DFT results

HSE06-D3(BJ)//r2SCAN+rVV10 with a ωB97M-V cluster correction run on hydrogen-passivated silicon (110) surface outside the reaction site, reaction SiH3CH3(g) → SiH2CH3* + H* (dissociative adsorption) at two bonded surface atoms (bare Si and bare Si), 1.25 nm² simulation cell (remark: not checked against measurements) finished: E_ads before reaction (negative = bound) = -0.55 eV, overall reaction energy, from the separated reactants to the product = -2.41 eV